r²SCAN run on PaIr3B in Pm-3m finished: magnetic moment = 0.00 Bohr magnetons per atom
r²SCAN run on LiNiAsO4 in Imma finished: ρ = 5.06 g/cm^3, cohesion energy = 4.53 eV/atom
r²SCAN linear response, Monte Carlo run on SrFe2Se4 in I4/m, transition: Néel finished: T_N (linear response) = 551 K
r²SCAN run on Pd3Tl2BiS in R3m finished: ρ = 10.85 g/cm^3, E_hull (compound itself excluded from the hull) = 86 meV/atom, cohesion energy = 3.37 eV/atom, electronic density of states at the Fermi level N(EF) = 0.40 per eV per atom
r²SCAN run on Y3FeNi2Al3 in P-62m finished: maximum magnetic moment on an individual atom = 2.30 Bohr magnetons, saturation magnetic polarisation Js = 0.00 T, absolute spin polarisation at the Fermi level = 0.0 %, FM stabilisation energy against the most favourable competing order = -26 meV per magnetic atom
r²SCAN+U+rVV10 run on AgFeCl6 in P21/m finished: magnetic moment = 0.00 Bohr magnetons per atom
r²SCAN+U fit to orders run on t-lithium iron dioxide in Pna21, transition: Néel finished: paramagnetic Curie temperature θp by total-energy mapping of magnetic orders = -1052 K, magnon band width W_mag (fit to spin configurations) = 108 meV, magnon speed from a fit to the energies of magnetic configurations = 32.9 km s⁻¹
r²SCAN run on Rb2Li4Te3 in I4/mmm finished: bulk modulus K = 21 GPa
r²SCAN run on divanadium trisulfate (V2(SO4)3) in R-3 finished: maximum magnetic moment on an individual atom = 1.56 Bohr magnetons, saturation magnetic polarisation Js = 0.21 T, FM stabilisation energy against the most favourable competing order = 3 meV per magnetic atom
r²SCAN run on Mo2Mn3Si in P63/mmc finished: cell volume per atom = 13.0 Å3/atom
r²SCAN run on ZrNiRu2B2 in Cmmm finished: formation energy from the elements = -0.57 eV/atom
HSE06 run on NaBeSb in P63/mmc finished: calculated Eg = 1.49 eV